Simulation summary

compound, symmetry, functional, mean atomic volume [Å^3/atom]
CdSn2O3, "P4/nmm, #129", DFT (LDA), 18.0